DFT results

3C-SiC (F-43m) with Ga on 3.7% of the C sites (1.8×10²¹ cm⁻³) (periodic array of neutral dopants, at the undoped r2SCAN lattice, site symmetry -43m) was studied in DFT (r2SCAN) (remark: not checked against measurements), where its mean radius R_1 of the first coordination shell of Ga equals 2.143 Å, its shift of Ga away from its nominal lattice site equals 0.00 Å, its magnetic moment per dopant atom equals 0.73 μB and its average nearest-neighbor distance of the replaced atom in the undoped crystal equals 1.887 Å.

SiGe (F-43m) with Ga on 6.25% of the Si sites (1.5×10²¹ cm⁻³) (ordered alloy, periodic array of neutral dopants, at the undoped r2SCAN lattice, site symmetry -43m) was studied in DFT (r2SCAN) (remark: not checked against measurements), where its mean radius R_1 of the first coordination shell of Ga equals 2.423 Å, its shift of Ga away from its nominal lattice site equals 0.00 Å and its average nearest-neighbor distance of the replaced atom in the undoped crystal equals 2.402 Å.

Ge:Ga (Fd-3m, [Ga] = 8.1×10²⁰ cm⁻³, 1.85% of Ge sites) (regular array of uncharged dopant atoms, r2SCAN-optimized cell of the undoped host, site point group -43m) was studied in DFT (r2SCAN) (remark: not checked against measurements), where its mean radius R_1 of the first coordination shell of Ga equals 2.428 Å, its shift of Ga away from its nominal lattice site equals 0.00 Å and its average nearest-neighbor distance of the replaced atom in the undoped crystal equals 2.458 Å.